Computed values

We ran ωB97M-V/SMD//B3LYP-D4 with no outer waters on the aqueous conversion of [NbO(O2)(OH)(H2O)3] (distorted pentagonal bipyramidal, singlet, ligand bound by 2 O) to [Nb(O2)(OH)3(H2O)] (trigonal prismatic, singlet, ligand bound by 2 O) (balanced by liquid water; ligand, in any protonation state: peroxide) (remark: not checked against measurements) and found that its standard ΔG at 25 °C is -6.0 kJ mol⁻¹.

When the aqueous conversion of [VO(OH)(H2O)4]⁺ (distorted octahedral, doublet) to [VO(OH)(H2O)3]⁺ (trigonal bipyramidal, doublet) (balanced by liquid water) is calculated with PBE0-D3(BJ)/SMD//B3LYP-D4 with no outer waters (remark: not checked against measurements), the standard ΔG at 25 °C is -4.4 kJ mol⁻¹.

We ran ωB97M-V/SMD//B3LYP-D4 with no outer waters on the aqueous conversion of [Co(C6H5O)(H2O)5]⁺ (octahedral, quartet, ligand bound by 1 phenolic O) to [Co(C6H5O)(H2O)4]⁺ (trigonal bipyramidal, quartet, ligand bound by 1 phenolic O) (balanced by liquid water; ligand, in any protonation state: phenolate) (remark: not checked against measurements) and found that its standard ΔG at 25 °C is 13.3 kJ mol⁻¹.

We ran ωB97M-V/SMD//B3LYP-D4 with 12 explicit outer waters and a learned potential's vibrations on the aqueous conversion of [In(C3H7NO2)(OH)(H2O)4]²⁺ (octahedral, singlet, ligand bound by 1 carboxyl O, protonated at amine N) to [In(C3H7NO2)(OH)(H2O)5]²⁺ (pentagonal bipyramidal, singlet, ligand bound by 1 carboxyl O, protonated at amine N) (balanced by liquid water; ligand, in any protonation state: β-alaninate) (remark: not checked against measurements; unsure by about 10 kJ/mol) and found that its standard ΔG at 25 °C is 29.0 kJ mol⁻¹.

We ran LC-ωPBE-D3(BJ)/SMD//B3LYP-D4 with no outer waters on the aqueous conversion of [VF3(H2O)3]⁻ (octahedral, quartet) to [VF3(H2O)2]⁻ (square pyramidal, quartet) (balanced by liquid water) (remark: not checked against measurements) and found that its standard ΔG at 25 °C is 11.2 kJ mol⁻¹.

When the aqueous conversion of [Ti(C2H5NO2)(OH)3(H2O)2]⁺ (distorted octahedral, singlet, ligand bound by 1 carboxyl O, protonated at amine N) to [Ti(C2H4NO2)(OH)2(H2O)2]⁺ (octahedral, singlet, ligand bound by 1 amine N and 1 carboxyl O) (balanced by liquid water; ligand, in any protonation state: glycinate) is calculated with LC-ωPBE-D3(BJ)/SMD//B3LYP-D4 with no outer waters (remark: not checked against measurements), the standard ΔG at 25 °C is 0.3 kJ mol⁻¹.

We ran r2SCAN-D4/SMD//B3LYP-D4 with no outer waters on the aqueous conversion of [NiF4(H2O)2]²⁻ (distorted octahedral, triplet) to [NiF4(H2O)]²⁻ (square pyramidal, triplet) (H₂O(l) used to balance the equation) (remark: not checked against measurements; a species may have a lower form) and found that its standard ΔG at 25 °C is 8.8 kJ mol⁻¹.

We ran LC-ωPBE-D3(BJ)/SMD//B3LYP-D4 with no outer waters on the aqueous conversion of [Cu(C2H6O7P2)(H2O)3] (square pyramidal, doublet, ligand bound by 2 phosphoryl O, protonated at alcohol O and phosphoryl O ×2) to [Cu(C2H6O7P2)(H2O)4] (octahedral, doublet, ligand bound by 2 phosphoryl O, protonated at alcohol O and phosphoryl O ×2) (balanced by liquid water; ligand, in any protonation state: 1-hydroxyethane-1,1-diphosphonate) (remark: not checked against measurements) and found that its standard ΔG at 25 °C is 13.4 kJ mol⁻¹.

When the aqueous conversion of [Ni(NO3)3(H2O)3]⁻ (octahedral, triplet, ligand bound by 3 O) to [Ni(NO3)3(H2O)2]⁻ (octahedral, triplet, ligand bound by 4 O) (balanced by liquid water; ligand, in any protonation state: nitrate) is calculated with PBE0-D3(BJ)/SMD//B3LYP-D4 with no outer waters (remark: not checked against measurements), the standard ΔG at 25 °C is 2.4 kJ mol⁻¹.

When the aqueous conversion of [Mo(OH)4(H2O)2] (distorted octahedral, triplet) to [Mo(OH)4(H2O)] (trigonal bipyramidal, triplet) (balanced by liquid water) is calculated with LC-ωPBE-D3(BJ)/SMD//B3LYP-D4 with no outer waters (remark: not checked against measurements), the standard ΔG at 25 °C is -9.7 kJ mol⁻¹.

When the aqueous conversion of [ZrF(OH)2(H2O)4]⁺ (pentagonal bipyramidal, singlet) to [ZrF(OH)2(H2O)3]⁺ (octahedral, singlet) (H₂O(l) used to balance the equation) is calculated with PBE0-D3(BJ)/SMD//B3LYP-D4 with no outer waters (remark: not checked against measurements), the standard ΔG at 25 °C is -17.5 kJ mol⁻¹.

When the aqueous conversion of [TaF(OH)5]⁻ (octahedral, singlet) to [TaOF(OH)3(H2O)]⁻ (octahedral, singlet) (H₂O(l) used to balance the equation) is calculated with LC-ωPBE-D3(BJ)/SMD//B3LYP-D4 with no outer waters (remark: not checked against measurements), the standard ΔG at 25 °C is 4.9 kJ mol⁻¹.